compound	space group	system	experiment	theory	remark	result
tetragonal ordered Ba2Zr0.5Ti0.5SnO6	I4/mmm	+1% biaxial strain in the (100) plane	-	PBEsol	doubtful	hole mass (harmonic mean over directions) 1.255 m_e
zinc-blende GaAs	F-43m	-	hole mass 0.45 m_e (300 K)	PBEsol	-	hole mass (harmonic mean over directions) 0.058 m_e
hexagonal MgZn2O3	P6_3mc	+3% biaxial strain in the (10-10) plane	-	PBE	-	hole mass (harmonic mean over directions) 0.917 m_e; energy relative to the unstrained cell 12.01 meV/atom; mean in-plane stress, positive in tension 5.314 GPa
triclinic silver lead pyrophosphate	P-1	-2% uniaxial strain along [100]	-	PBEsol	doubtful	hole mass (harmonic mean over directions) 2.900 m_e
Au2CdMnCl6	R3	-	-	PBEsol	doubtful	hole mass (harmonic mean over directions) 1.406 m_e
germanium selenide	-	2D sheet, +1.6% biaxial strain in its plane	-	PBEsol	-	hole mass (harmonic mean over directions) 0.171 m_e; energy relative to the unstrained cell 4.004 meV/atom; mean in-plane stress, positive in tension 1.022 N/m
6H-SiC	P63mc	+1.5% biaxial strain in the (0001) plane	unstrained SiC (6H, P63mc): hole mass 1 m_e	PBE	-	hole mass (harmonic mean over directions) 0.519 m_e; energy relative to the unstrained cell 8.162 meV/atom; mean in-plane stress, positive in tension 8.144 GPa
orthorhombic ordered LiGa0.5Al0.5O2	C222_1	+1% biaxial strain in the (001) plane	-	PBE	-	hole mass (harmonic mean over directions) 2.829 m_e; energy relative to the unstrained cell 0.837 meV/atom; mean in-plane stress, positive in tension 1.451 GPa